1. Ac1 La1 O2 Te1 (I4mm, no. 107): r²SCAN theoretical energy gap 2.55 eV
2. Cu2 Hf1 In2 Ni2 Zr1 (P-4m2, no. 115): r²SCAN theoretical energy gap 0.00 eV
3. C12H9CdCl2N3 (P-1, no. 2): HSE06 theoretical energy gap 3.43 eV
4. Al1 N2 Si1 Ti4 (P-6m2, no. 187): r²SCAN theoretical energy gap 0.00 eV
5. C11H14ClNO2 (P21, no. 4): HSE06 theoretical energy gap 5.10 eV
6. F4 Fe1 Sb1 (C2/m, no. 12): HSE06 theoretical energy gap 0.19 eV
7. P1 Sc5 Se4 (I4/m, no. 87): HSE06 theoretical energy gap 0.00 eV
8. C6H2CdN2O4 (P21/c, no. 14): HSE06 theoretical energy gap 4.17 eV
9. Cs1 Ge1 Rb1 S1 Se2 (C2/m, no. 12): r2SCAN+rVV10 theoretical energy gap 2.27 eV
10. Se4 Sn1 Y2 (Cmcm, no. 63): HSE06 theoretical energy gap 1.54 eV
11. Ba3 C8 O16 Sr1 (P1, no. 1): HSE06 theoretical energy gap 5.02 eV
12. S1 Ta1 V1 (P21/c, no. 14): HSE06 theoretical energy gap 0.00 eV
13. Nb8 Ti1 (I4/mmm, no. 139): r²SCAN theoretical energy gap 0.00 eV
14. PbInTiBr6 (P1): HSE06 theoretical energy gap 2.21 eV
15. Ba1 Fe4 O7 (P63/m, no. 176): HSE06 theoretical energy gap 3.29 eV
16. Br1 I4 Na5 (I4/mmm, no. 139): HSE06 theoretical energy gap 4.77 eV